Relaxed structures from a DFT study of a free-standing (101) film of 6 cation layers cut from tetragonal (P42/nmc) ZrO2; indexed on a 3.6 × 3.6 × 5.2 Å cell, bare, doped with 1 Mg for Zr and 1 O vacancy per 45 Å² cell

They can include metastable forms, forms that only their symmetry keeps from distorting, and reference structures, such as a clean host or a free molecule. Many lattices were held, and may come from another functional. Learned potentials proposed many of the starting structures, and made any amorphous part.

A film (1 Mg, 47 O and 23 Zr atoms), relaxed in r2SCAN+rVV10:
71
Lattice="7.1895 0 0 3.5947 6.3247 0 0 0 30.5" pbc="T T F"
O 3.557 0.229 7.004
O 7.167 0.231 7.007
O 5.407 3.725 7.21
O 9.002 3.73 7.209
Zr 3.602 4.675 7.827
Zr 7.198 4.675 7.828
Zr 1.847 1.41 7.943
Zr 5.444 1.423 7.945
O 3.623 2.302 8.511
O 7.217 2.305 8.512
O 5.386 5.862 8.767
O 8.98 5.869 8.759
O 3.593 4.456 9.914
O 7.195 4.457 9.915
O 1.823 1.674 10.168
O 5.417 1.674 10.169
Zr 3.62 2.57 10.764
Zr 7.216 2.57 10.765
Zr 5.41 5.694 10.825
Zr 9.004 5.696 10.817
O 3.612 0.247 11.399
O 7.208 0.248 11.397
O 5.4 3.802 11.669
O 8.995 3.8 11.666
O 3.603 2.373 12.857
O 7.204 2.374 12.859
O 5.408 5.947 13.163
O 9.005 5.942 13.151
Zr 3.616 0.498 13.738
Zr 7.202 0.498 13.741
Zr 9.004 3.641 13.743
Zr 5.41 3.641 13.759
O 3.607 4.494 14.348
O 7.212 4.5 14.343
O 1.81 1.766 14.637
O 5.403 1.763 14.625
O 3.643 0.323 15.81
O 7.162 0.316 15.805
O 5.414 3.889 16.094
O 9.001 3.895 16.131
Zr 1.824 1.642 16.71
Zr 5.409 1.578 16.703
Zr 3.617 4.763 16.693
Zr 7.202 4.768 16.69
O 7.194 2.437 17.332
O 3.632 2.461 17.315
O 5.401 6.033 17.479
O 8.997 6.056 17.636
O 3.667 4.63 18.778
O 7.123 4.611 18.759
O 1.83 1.767 19.041
O 5.407 1.813 19.262
Zr 5.425 5.856 19.508
Zr 7.253 2.725 19.722
Zr 3.577 2.746 19.763
Zr 9.035 5.867 19.754
O 8.984 3.918 20.365
O 3.497 0.333 20.462
O 7.344 0.351 20.452
O 5.404 4.126 20.646
O 3.625 2.594 21.779
O 7.225 2.593 21.776
O 9.027 5.947 21.898
Mg 8.723 3.973 22.341
Zr 3.718 0.638 22.621
Zr 7.127 0.619 22.629
Zr 5.387 3.687 22.656
O 6.979 4.905 23.117
O 1.837 1.03 23.182
O 3.964 4.978 23.182
O 5.416 1.665 23.496

A film (1 Mg, 47 O and 23 Zr atoms), relaxed in r2SCAN+rVV10:
71
Lattice="7.1895 0 0 3.5947 6.3247 0 0 0 30.6" pbc="T T F"
O 3.816 0.956 7.039
O 9.206 4.156 7.018
O 7.244 0.617 7.302
O 5.445 3.772 7.299
Zr 5.481 1.736 7.907
Zr 3.681 4.894 7.913
Zr 2.011 1.577 8.007
Zr 7.415 4.758 8.001
O 7.575 2.845 8.595
O 5.762 5.994 8.598
O 3.507 2.778 8.817
O 8.916 5.933 8.832
O 5.63 1.867 9.973
O 3.835 5.015 9.987
O 1.765 1.547 10.255
O 7.158 4.716 10.259
Zr 3.707 2.7 10.871
Zr 7.306 2.703 10.857
Zr 5.509 5.861 10.863
Zr 9.1 5.856 10.885
O 3.87 0.705 11.468
O 9.259 3.86 11.47
O 7.087 0.559 11.748
O 5.292 3.714 11.744
O 7.407 2.831 12.939
O 5.617 5.97 12.946
O 3.485 2.581 13.233
O 8.868 5.734 13.243
Zr 7.235 0.541 13.828
Zr 3.641 0.586 13.83
Zr 5.443 3.703 13.815
Zr 9.033 3.732 13.836
O 5.617 1.717 14.421
O 3.811 4.872 14.425
O 1.635 1.522 14.698
O 7.035 4.676 14.729
O 3.737 0.71 15.881
O 9.171 3.747 15.912
O 7.024 0.417 16.18
O 5.199 3.565 16.216
Zr 1.801 1.542 16.773
Zr 5.375 1.563 16.81
Zr 7.137 4.646 16.791
Zr 3.578 4.752 16.772
O 7.332 2.672 17.407
O 5.565 5.881 17.405
O 8.756 5.689 17.548
O 3.371 2.473 17.753
O 3.633 4.893 18.819
O 5.504 1.522 18.906
O 7.031 4.585 19.126
O 1.561 1.398 19.365
Zr 8.934 5.673 19.587
Zr 5.311 5.666 19.82
Zr 3.545 2.433 19.857
Zr 7.075 2.596 19.865
O 5.152 3.566 20.423
O 3.778 0.414 20.541
O 9.067 3.786 20.544
O 6.781 0.188 20.774
O 7.158 2.536 21.878
O 5.404 5.733 21.874
O 3.497 2.445 22.004
Mg 5.018 3.766 22.411
Zr 3.462 0.47 22.734
Zr 8.925 3.453 22.704
Zr 7.155 0.441 22.764
O 3.321 4.758 23.218
O 7.615 4.882 23.204
O 5.344 0.988 23.358
O 1.704 1.449 23.582

A film (1 Mg, 47 O and 23 Zr atoms), relaxed in r2SCAN+rVV10:
71
Lattice="7.1895 0 0 3.5947 6.3247 0 0 0 30.3" pbc="T T F"
O 3.613 0.261 6.977
O 7.191 0.262 6.979
O 5.379 3.76 7.18
O 8.974 3.756 7.178
Zr 3.586 4.705 7.796
Zr 7.18 4.706 7.797
Zr 5.36 1.438 7.918
Zr 1.764 1.452 7.914
O 3.573 2.333 8.482
O 7.171 2.335 8.482
O 5.39 5.897 8.727
O 8.983 5.889 8.739
O 3.593 4.487 9.885
O 7.179 4.487 9.886
O 1.779 1.7 10.138
O 5.374 1.705 10.136
Zr 3.575 2.6 10.733
Zr 7.172 2.6 10.733
Zr 5.377 5.724 10.784
Zr 8.972 5.715 10.799
O 3.581 0.276 11.367
O 7.173 0.276 11.368
O 5.382 3.827 11.632
O 8.978 3.829 11.643
O 3.582 2.403 12.827
O 7.179 2.403 12.827
O 5.379 5.968 13.111
O 8.973 5.972 13.133
Zr 3.575 0.527 13.696
Zr 7.183 0.526 13.696
Zr 5.379 3.673 13.704
Zr 8.973 3.665 13.751
O 3.594 4.525 14.317
O 7.163 4.525 14.318
O 1.784 1.783 14.6
O 5.38 1.792 14.591
O 3.541 0.352 15.767
O 7.218 0.351 15.767
O 5.378 3.899 16.12
O 8.973 3.93 16.062
Zr 5.379 1.682 16.649
Zr 1.784 1.536 16.688
Zr 3.578 4.812 16.669
Zr 7.176 4.813 16.669
O 3.56 2.428 17.339
O 7.198 2.427 17.339
O 8.974 6.12 17.439
O 5.381 6.053 17.633
O 3.339 4.583 18.7
O 7.421 4.582 18.699
O 5.379 1.84 19.033
O 1.785 1.878 19.317
Zr 8.974 5.907 19.468
Zr 3.613 2.795 19.613
Zr 7.146 2.795 19.614
Mg 5.379 6.091 19.694
O 5.38 4.096 20.284
O 3.768 0.38 20.499
O 6.99 0.381 20.499
O 8.974 4.17 20.725
O 3.767 2.686 21.778
O 6.992 2.686 21.779
O 5.379 6.021 21.923
Zr 5.379 4.053 22.259
Zr 3.52 0.703 22.496
Zr 7.237 0.703 22.497
Zr 8.973 3.777 22.644
O 3.455 4.887 23.137
O 7.303 4.887 23.137
O 5.379 0.898 23.235
O 1.784 1.796 23.323

A film (1 Mg, 47 O and 23 Zr atoms), relaxed in r2SCAN+rVV10:
71
Lattice="7.1895 0 0 3.5947 6.3247 0 0 0 30.3" pbc="T T F"
O 3.488 0.278 7.011
O 7.105 0.284 7.02
O 5.341 3.772 7.218
O 8.939 3.784 7.216
Zr 3.537 4.725 7.835
Zr 7.134 4.727 7.836
Zr 1.785 1.455 7.957
Zr 5.384 1.48 7.953
O 3.559 2.351 8.522
O 7.155 2.361 8.52
O 5.324 5.91 8.778
O 8.912 5.92 8.765
O 3.529 4.508 9.921
O 7.13 4.509 9.926
O 1.757 1.724 10.181
O 5.356 1.724 10.173
Zr 3.558 2.62 10.773
Zr 7.15 2.622 10.775
Zr 5.348 5.738 10.841
Zr 8.941 5.746 10.818
O 3.553 0.3 11.407
O 7.14 0.295 11.41
O 5.334 3.849 11.682
O 8.933 3.852 11.673
O 3.556 2.426 12.867
O 7.126 2.426 12.865
O 5.346 5.995 13.158
O 8.938 5.987 13.167
Zr 3.55 0.549 13.737
Zr 7.139 0.548 13.736
Zr 8.938 3.715 13.749
Zr 5.343 3.674 13.785
O 7.138 4.547 14.361
O 3.549 4.55 14.359
O 1.746 1.807 14.587
O 5.342 1.812 14.667
O 3.527 0.377 15.811
O 7.158 0.377 15.812
O 8.939 3.911 16.097
O 5.342 3.941 16.179
Zr 1.748 1.653 16.617
Zr 3.525 4.831 16.721
Zr 7.161 4.83 16.721
Zr 5.343 1.601 16.787
O 3.482 2.453 17.39
O 7.204 2.456 17.388
O 8.936 6.038 17.551
O 5.342 6.161 17.596
O 3.644 4.636 18.776
O 7.042 4.636 18.776
O 5.344 1.938 19.006
O 1.748 1.79 19.382
Zr 3.585 2.771 19.648
Zr 7.101 2.772 19.648
Mg 8.937 5.826 19.555
Zr 5.342 5.93 19.62
O 3.688 0.359 20.465
O 6.998 0.358 20.466
O 5.343 3.975 20.47
O 8.937 4.068 20.637
O 3.705 2.634 21.828
O 6.981 2.635 21.827
O 5.343 5.92 21.925
Zr 5.343 3.967 22.429
Zr 3.493 0.636 22.471
Zr 7.191 0.636 22.47
Zr 8.937 3.68 22.563
O 3.412 4.827 23.149
O 7.274 4.828 23.149
O 5.343 0.887 23.218
O 1.748 1.701 23.289

A film (1 Mg, 47 O and 23 Zr atoms), relaxed in r2SCAN+rVV10:
71
Lattice="7.1895 0 0 3.5947 6.3247 0 0 0 30.4" pbc="T T F"
O 3.631 0.268 7.002
O 7.229 0.267 7.004
O 5.394 3.762 7.208
O 8.987 3.766 7.206
Zr 3.602 4.712 7.827
Zr 7.198 4.713 7.822
Zr 1.769 1.45 7.942
Zr 5.362 1.456 7.941
O 3.584 2.34 8.507
O 7.18 2.339 8.51
O 5.41 5.901 8.761
O 9.004 5.903 8.759
O 3.606 4.492 9.913
O 7.202 4.494 9.91
O 1.79 1.711 10.167
O 5.385 1.711 10.163
Zr 3.588 2.604 10.767
Zr 7.181 2.608 10.755
Zr 5.393 5.732 10.821
Zr 8.983 5.733 10.814
O 3.596 0.283 11.394
O 7.187 0.285 11.393
O 5.4 3.838 11.663
O 8.99 3.838 11.664
O 3.612 2.409 12.854
O 7.175 2.411 12.854
O 5.39 5.981 13.148
O 8.991 5.984 13.162
Zr 7.195 0.54 13.719
Zr 5.399 3.667 13.746
Zr 8.988 3.697 13.743
Zr 3.593 0.53 13.759
O 7.189 4.534 14.33
O 3.604 4.535 14.353
O 1.808 1.809 14.594
O 5.376 1.804 14.661
O 3.52 0.337 15.82
O 7.245 0.38 15.789
O 8.997 3.91 16.089
O 5.397 3.939 16.156
Zr 1.789 1.641 16.646
Zr 3.593 4.827 16.66
Zr 7.213 4.784 16.744
Zr 5.424 1.694 16.757
O 7.228 2.514 17.316
O 3.57 2.457 17.371
O 9.022 6.061 17.45
O 5.333 6.127 17.637
O 3.513 4.631 18.735
O 7.24 4.746 18.8
O 5.386 1.753 19.068
O 1.836 1.792 19.42
Zr 9.015 5.887 19.494
Zr 3.642 2.758 19.654
Mg 7.156 2.784 19.663
Zr 5.459 5.982 19.673
O 5.342 4.01 20.403
O 7.09 0.222 20.557
O 3.77 0.311 20.57
O 9.116 4.175 20.731
O 3.797 2.591 21.843
O 7.07 2.627 21.851
O 5.448 5.933 21.983
Zr 5.441 3.928 22.359
Zr 3.568 0.638 22.62
Zr 7.297 0.666 22.551
Zr 9.027 3.694 22.627
O 3.502 4.814 23.185
O 7.387 4.843 23.191
O 5.441 0.895 23.303
O 1.851 1.702 23.398

A film (1 Mg, 47 O and 23 Zr atoms), relaxed in r2SCAN+rVV10:
71
Lattice="7.1895 0 0 3.5947 6.3247 0 0 0 30.5" pbc="T T F"
O 7.198 1.086 6.994
O 3.583 0.452 7.306
O 8.864 3.748 7.286
O 5.522 3.751 7.28
Zr 1.694 1.575 8.039
Zr 5.523 1.59 8.047
Zr 3.595 4.545 7.969
Zr 7.191 4.864 7.975
O 3.603 2.636 8.577
O 5.081 5.885 8.641
O 9.298 5.891 8.634
O 7.189 2.602 9.032
O 7.192 5.215 10.051
O 3.593 4.564 10.168
O 2.041 1.434 10.264
O 5.156 1.435 10.27
Zr 3.596 2.629 10.843
Zr 5.302 5.683 10.845
Zr 9.079 5.683 10.845
Zr 7.19 2.423 11.106
O 7.191 0.414 11.373
O 5.54 3.68 11.62
O 8.843 3.675 11.62
O 3.605 2.205 12.768
O 5.6 6.052 12.848
O 8.779 6.042 12.851
O 7.189 2.303 13.167
Mg 7.19 0.311 13.723
Zr 5.421 3.536 13.834
Zr 8.949 3.545 13.834
Zr 3.594 0.446 13.95
O 3.594 4.513 14.069
O 7.184 4.551 14.381
O 2.032 1.763 14.746
O 5.163 1.755 14.748
O 7.196 0.302 15.809
O 3.594 0.238 16.003
O 5.366 3.932 16.065
O 9.005 3.94 16.063
Zr 3.592 4.818 16.744
Zr 1.791 1.516 16.769
Zr 5.386 1.521 16.773
Zr 7.184 4.677 16.769
O 7.186 2.461 17.31
O 3.588 2.438 17.36
O 5.35 5.978 17.665
O 9.033 5.983 17.666
O 3.599 4.574 18.845
O 7.194 4.57 18.843
O 1.779 1.793 19.099
O 5.399 1.799 19.1
Zr 3.587 2.676 19.651
Zr 7.185 2.673 19.707
Zr 5.381 5.795 19.756
Zr 8.978 5.792 19.754
O 3.586 0.375 20.333
O 7.178 0.368 20.356
O 5.414 3.908 20.596
O 8.983 3.904 20.591
O 3.608 2.515 21.727
O 7.207 2.492 21.758
O 5.385 6.064 22.002
O 8.97 6.053 22.001
Zr 7.156 0.6 22.565
Zr 3.568 0.664 22.563
Zr 5.4 3.694 22.682
Zr 8.986 3.691 22.682
O 3.594 4.649 23.298
O 7.187 4.617 23.308
O 1.857 1.815 23.506
O 5.399 1.806 23.497

A film (1 Mg, 47 O and 23 Zr atoms), relaxed in r2SCAN+rVV10:
71
Lattice="7.1895 0 0 3.5947 6.3247 0 0 0 30.5" pbc="T T F"
O 7.22 1.107 7.02
O 3.629 0.517 7.325
O 5.548 3.819 7.284
O 8.896 3.822 7.278
Zr 1.741 1.618 8.044
Zr 5.513 1.619 8.043
Zr 3.626 4.614 7.996
Zr 7.224 4.895 7.987
O 3.624 2.712 8.596
O 5.126 5.945 8.664
O 9.317 5.943 8.666
O 7.226 2.686 8.979
O 7.221 5.24 10.091
O 3.628 4.644 10.219
O 2.078 1.504 10.273
O 5.179 1.507 10.27
Zr 3.627 2.699 10.933
Zr 5.335 5.758 10.886
Zr 9.108 5.757 10.886
Zr 7.221 2.55 11.006
O 7.221 0.527 11.378
O 5.562 3.742 11.616
O 8.882 3.742 11.614
O 3.626 2.281 12.858
O 5.533 6.08 12.912
O 8.91 6.081 12.912
O 7.223 2.41 13.045
Zr 7.221 0.446 13.794
Zr 5.466 3.573 13.838
Zr 8.978 3.572 13.838
Mg 3.626 0.503 13.893
O 3.627 4.578 14.055
O 7.222 4.51 14.411
O 1.755 1.726 14.701
O 5.5 1.727 14.701
O 7.22 0.21 15.834
O 3.628 0.335 15.927
O 5.372 3.925 16.046
O 9.072 3.925 16.045
Zr 1.853 1.521 16.741
Zr 5.402 1.52 16.741
Zr 7.222 4.775 16.661
Zr 3.627 4.728 16.824
O 7.222 2.429 17.282
O 3.627 2.478 17.346
O 5.392 5.975 17.639
O 9.05 5.974 17.64
O 7.219 4.57 18.793
O 3.628 4.571 18.869
O 1.832 1.788 19.081
O 5.422 1.789 19.079
Zr 7.222 2.685 19.632
Zr 3.627 2.654 19.682
Zr 5.425 5.79 19.736
Zr 9.021 5.79 19.736
O 3.628 0.366 20.326
O 7.222 0.37 20.325
O 5.426 3.9 20.572
O 9.013 3.901 20.57
O 3.624 2.489 21.735
O 7.221 2.507 21.708
O 5.426 6.055 21.978
O 9.019 6.053 21.979
Zr 3.63 0.603 22.547
Zr 7.225 0.649 22.538
Zr 5.422 3.686 22.66
Zr 9.017 3.685 22.659
O 3.627 4.618 23.277
O 7.22 4.639 23.28
O 1.804 1.803 23.48
O 5.44 1.802 23.478

A film (1 Mg, 47 O and 23 Zr atoms), relaxed in r2SCAN+rVV10:
71
Lattice="7.1895 0 0 3.5947 6.3247 0 0 0 30.6" pbc="T T F"
O 9.137 4.217 6.975
O 3.751 0.839 7.099
O 7.182 0.608 7.318
O 5.368 3.719 7.289
Zr 5.42 1.719 7.896
Zr 3.61 4.856 7.938
Zr 1.915 1.506 8.034
Zr 7.387 4.778 7.987
O 7.547 2.852 8.599
O 5.656 5.919 8.609
O 3.405 2.765 8.791
O 8.883 5.884 8.878
O 5.557 1.876 9.939
O 3.764 4.963 10.031
O 1.695 1.495 10.244
O 7.11 4.699 10.282
Zr 3.65 2.659 10.847
Zr 7.235 2.681 10.848
Zr 5.455 5.81 10.866
Zr 9.025 5.79 10.938
O 3.812 0.684 11.475
O 9.195 3.785 11.493
O 7.004 0.567 11.748
O 5.233 3.668 11.723
O 5.569 5.901 12.938
O 7.3 2.886 12.954
O 3.487 2.556 13.246
O 8.766 5.665 13.261
Zr 7.225 0.497 13.804
Zr 5.403 3.65 13.787
Zr 9.009 3.644 13.847
Zr 3.556 0.565 13.902
O 5.568 1.641 14.436
O 3.757 4.812 14.395
O 1.592 1.522 14.58
O 6.884 4.737 14.826
O 9.091 3.795 15.934
O 3.609 0.848 16.006
O 7.033 0.34 16.063
O 5.09 3.454 16.231
Mg 1.689 1.33 16.62
Zr 3.554 4.742 16.638
Zr 5.435 1.447 16.68
Zr 7.131 4.542 16.825
O 7.336 2.529 17.315
O 5.437 5.678 17.533
O 8.717 5.799 17.626
O 3.22 4.05 18.566
O 5.28 1.997 18.76
O 2.026 1.555 18.946
O 7.087 4.397 19.088
Zr 7.334 2.336 19.437
O 7.16 0.191 19.633
Zr 9.054 5.379 19.622
Zr 5.545 5.784 19.629
Zr 3.651 2.509 19.841
O 3.839 0.313 20.32
O 8.924 3.525 20.634
O 4.887 4.072 20.716
O 6.674 2.171 21.434
O 1.797 0.117 21.816
O 9.232 5.768 21.858
O 3.52 2.343 21.976
Zr 3.856 0.313 22.423
Zr 5.341 3.463 22.62
Zr 7.252 0.679 22.715
Zr 9.152 3.69 22.682
O 7.129 4.616 23.021
O 3.733 4.56 23.415
O 5.329 1.485 23.517
O 1.19 2.084 23.625
